First-principles data

r2SCAN+rVV10 shifted to the HSE06 gap predicts that GaSe (space group No. 12) has a long-wavelength refractive index of 2.70, an ε∞ of 7.31, a 589 nm refractive index of 2.98, an optical anisotropy Δn in the long-wavelength limit of 0.270, a Δn(589 nm) of 0.464 and a threshold energy for direct absorption of 1 per micrometer of 2.27 eV. Experiment gives GaSe (P-6m2) a size of the birefringence of 0.34. Experiment gives GaSe (phase not stated) a refractive index of 2.94 (at 589 nm) and an electronic permittivity of 6.55. r2SCAN+rVV10 shifted to the HSE06 gap predicts that TmYAg2Te4 (space group No. 35) has a long-wavelength refractive index of 3.07, an ε∞ of 9.42, a 589 nm refractive index of 3.72, an optical anisotropy Δn in the long-wavelength limit of 0.093, a Δn(589 nm) of 0.080 and a threshold energy for direct absorption of 1 per micrometer of 1.94 eV.